Calculated properties

[PBEsol at r2SCAN's lattice] orthorhombic HfO₂ (hafnium oxide) (space group Pca2₁), H–C complex (Hᵢ–C_{O}), charge -3, at a 4-fold site of O, C1 symmetry, local vibrational mode: the highest of 4: harmonic frequency ω = 1465 cm^-1
[rev-vdW-DF2] H–Si(110) (one Si–H bond per surface Si), band of the symmetric Si-C stretch of CH3 bonded to Si (one mode per cell) at the reacting site after the step Si-H* + SiMe3(NMe2) → Si-SiMe3* + HNMe2, 1.3 nm² cell (remark: the product may have lower forms): harmonic frequency ω = 611 cm^-1
[ωB97X-D3(BJ)] gaseous SbFBr2, name: dibromofluoroantimony: vibrational wavenumber in the harmonic approximation (mode 1 out of 6, lowest first) = 87 cm^-1, vibrational wavenumber in the harmonic approximation (mode 2 out of 6, lowest first) = 151 cm^-1, vibrational wavenumber in the harmonic approximation (mode 3 out of 6, lowest first) = 164 cm^-1, vibrational wavenumber in the harmonic approximation (mode 4 out of 6, lowest first) = 276 cm^-1, vibrational wavenumber in the harmonic approximation (mode 5 out of 6, lowest first) = 283 cm^-1, vibrational wavenumber in the harmonic approximation (mode 6 out of 6, lowest first) = 634 cm^-1
[ωB97X-D3(BJ)] gaseous HfCl(OH)⁺, doublet, cation of: chloro(hydroxo)hafnium: vibrational wavenumber in the harmonic approximation (mode 1 out of 6, lowest first) = 135 cm^-1, vibrational wavenumber in the harmonic approximation (mode 2 out of 6, lowest first) = 445 cm^-1, vibrational wavenumber in the harmonic approximation (mode 3 out of 6, lowest first) = 467 cm^-1, vibrational wavenumber in the harmonic approximation (mode 4 out of 6, lowest first) = 472 cm^-1, vibrational wavenumber in the harmonic approximation (mode 5 out of 6, lowest first) = 811 cm^-1, vibrational wavenumber in the harmonic approximation (mode 6 out of 6, lowest first) = 3887 cm^-1
[PBEsol at r2SCAN's lattice] cubic yttrium oxide, vacancy–Si complex (VY–SiY), charge -2, C1 symmetry, local vibrational mode: the highest of 4, mainly a stretch of O-Si (remark: its lab check passed, but had no case like this): harmonic frequency ω = 841 cm^-1
[r2SCAN+rVV10] β-Si3N4(0001) with 6.0 NH2 and 6.0 NH per nm², gain peak (mostly the symmetric C-H stretch of CH3 bonded to Si) in the infrared difference spectrum (after less before, reacting groups only, field normal to the surface, 20 cm-1 line width) of the step N-H* + SiMe3Cl → N-SiMe3* + HCl, 1.5 nm² cell (remark: such values missed their lab check in r2SCAN+rVV10; the product may have lower forms): harmonic frequency ω = 3004 cm^-1
[r2SCAN+rVV10] amorphous SiO2 with 4.1 OH per nm², band of the Si-O stretch of OH bonded to Si (mixed with the motion of the slab's own bonds; the lower in wavenumber of 2 such; one mode per cell) at the reacting site before the step O-H* + Si(nPr)Cl3 → O-Si(nPr)Cl2* + HCl, 1.5 nm² cell (remark: such values missed their lab check in r2SCAN+rVV10; one small patch, and a learned potential made the glass; less sure, as it couples to atoms that were held): harmonic frequency ω = 924 cm^-1, harmonic wavenumber with deuterium substituted for hydrogen = 907 cm^-1
[DFT-PBEsol] clean AlN(10-10), band of the N-N stretch of NH bonded to Al and N (mixed with the skeletal bend at Al bonded to four N; one mode per cell) at the reacting site after the step N2H4(g) → N2H3* + H* (at two bonded surface atoms (bare Al and bare N)), 1.2 nm² cell (remark: the product may have lower forms): harmonic frequency ω = 954 cm^-1
[RPBE at r2SCAN's lattice] zinc-blende SiGe (space group F-43m), P on Ge's site next to interstitial H, an ordered alloy, charge 0, C3v symmetry, local vibrational mode: the 2nd highest of 4, a bend or wag of H across its bond to Si, 2-fold degenerate: ω_harm (64-site cell, 1 k-point) = 745 cm^-1
[r2SCAN+rVV10] hydroxylated α-Al₂O₃(0001) with a bridging OH density of 15.3 nm⁻², band of the bend of OH bonded to two Al (the 3rd highest in wavenumber of 4 such; 4 modes per cell) at the reacting site after the step O-H* + O-MoF5* → (O)2MoF4* + HF (earlier: MoF6 binds at O-H and loses F as HF), 1.4 nm² cell (remark: such values missed their lab check in r2SCAN+rVV10; the product may have lower forms): harmonic vibrational frequency (intensity-weighted average) = 822 cm^-1, harmonic wavenumber with deuterium substituted for hydrogen = 701 cm^-1
[r2SCAN+rVV10] bare Cu(111), band of the N-C stretch of C bonded to two C and N (mixed with the skeletal bend at C bonded to two C and N; C-C stretch of CH bonded to two C; one mode per cell) at the reacting site after the step aniline → NHPh* + H* (aniline dissociates at a bond to H), 0.9 nm² cell (remark: such values missed their lab check in r2SCAN+rVV10; the product may have lower forms): harmonic frequency ω = 1238 cm^-1, harmonic wavenumber with deuterium substituted for hydrogen = 1181 cm^-1
[r2SCAN+rVV10] adsorbate-free Ru(0001), gain peak (mostly the scissor of NH2 bonded to two Ru) in the infrared difference spectrum (after less before, reacting groups only, field normal to the surface, 20 cm-1 line width) of the step NH3 → NH2* + H* (NH3 dissociates at a bond to H), 1.0 nm² cell (remark: such values missed their lab check in r2SCAN+rVV10; the product may have lower forms): harmonic frequency ω = 1551 cm^-1
[ωB97X-D3(BJ)] gaseous CdCl2⁻, doublet, anion of: cadmium dichloride: vibrational wavenumber in the harmonic approximation (mode 1 out of 3, lowest first) = 73 cm^-1, vibrational wavenumber in the harmonic approximation (mode 2 out of 3, lowest first) = 244 cm^-1, vibrational wavenumber in the harmonic approximation (mode 3 out of 3, lowest first) = 254 cm^-1
[DFT (r2SCAN)] monoclinic zirconia, H–Cl complex (Hᵢ–Cl_{O}), charge 0, at a 3-fold site of O, C1 symmetry, local vibrational mode: the 3rd highest of 3: harmonic frequency ω = 911 cm^-1, ω_harm (72-site cell, 1 k-point) = 903 cm^-1, harmonic frequency ω with an O atom 2.32 Å away from the defect's H labeled as ¹⁸O instead of ¹⁶O = 909 cm^-1
[ωB97X-D3(BJ)] gaseous TaOBr2, name: dibromooxotantalum: vibrational wavenumber in the harmonic approximation (mode 1 out of 6, lowest first) = 43 cm^-1, vibrational wavenumber in the harmonic approximation (mode 2 out of 6, lowest first) = 67 cm^-1, vibrational wavenumber in the harmonic approximation (mode 3 out of 6, lowest first) = 191 cm^-1, vibrational wavenumber in the harmonic approximation (mode 4 out of 6, lowest first) = 255 cm^-1, vibrational wavenumber in the harmonic approximation (mode 5 out of 6, lowest first) = 320 cm^-1, vibrational wavenumber in the harmonic approximation (mode 6 out of 6, lowest first) = 1042 cm^-1
[rev-vdW-DF2] Ge(100)-(2×1):H,OH (one of each per dimer, OH at the same end of every dimer in a row), band of the O-H stretch of OH bonded to Ge (2 modes per cell) at the reacting site after the step O-H* + MoO2Cl2 → O-MoO2Cl* + HCl, 1.3 nm² cell (remark: the product may have lower forms): harmonic vibrational frequency (intensity-weighted average) = 3636 cm^-1
[DFT (r2SCAN)] zinc-blende aluminum arsenide (space group F4̄3m), H–vacancy complex (Hᵢ–V_{As}), charge -2, Cs symmetry, local vibrational mode: the 2nd highest of 4, a bend or wag of H across its bonds to Al and Al (remark: less sure, as it changed much in a smaller cell): harmonic frequency ω = 457 cm^-1
[PBEsol at r2SCAN's lattice] zircon-type hafnium silicate, H–N complex (Hᵢ–N_{O}), charge 0, C1 symmetry, local vibrational mode: the 3rd highest of 3, a bend or wag of H across its bond to N, in a phonon gap (remark: its lab check passed, but had no case like this): harmonic frequency ω = 748 cm^-1